| compound | space group | system | method | remark | result |
|---|---|---|---|---|---|
| Ta | Im-3m | free-standing 1.06 nm diameter [100] nanowire, 16 atoms per repeat, 300 K, current along the wire, by projection on atomic spheres | r²SCAN | magnetic here, unlike the bulk, perhaps spuriously; another spin state competes | share of the ballistic conductance (on the undercoordinated atoms) 84.0 % |
| dimerized Ge(100)-(2×1) with one terminal Ge-H bond per dimer atom | - | etch step (*Ge)2(*GeH)GeH + HCl(g) → (*Ge)2GeHCl + *GeH2 (HCl breaking the Ge-Ge dimer bond), 1.28 nm² cell | RPBE//r2SCAN+rVV10 | not checked against measurements | adsorption energy before reaction (negative if bound) 0.07 eV; reaction energy (from the separated reactants to the product) -0.10 eV |
| amorphous HfO2 with 6.7 OH/nm² | - | reaction OH* + imidazole → N2C3H3* + H2O, 1.19 nm² cell, gas at 10 Pa | transition-state theory on rev-vdW-DF2//r2SCAN+rVV10 | this method missed its lab check on sticking probabilities; one patch of a glass that a learned potential made; with estimated vibrations | log10 of the rate constant of the reaction from the adsorbed state in s⁻¹ (250 °C) 7.1 |
| Ge-substituted Pca2₁ Hf0.5Zr0.5O2, 6.25% of cation sites | - | (111) film at +2% biaxial strain, one quasi-random Hf15Zr15Ge2O64 cell | r2SCAN+rVV10 | - | volume per cation site 34.12 Å³; mean polar displacement of the anions from their fluorite sites 0.207 Å; mean in-plane stress (positive if tensile) 4.8 GPa |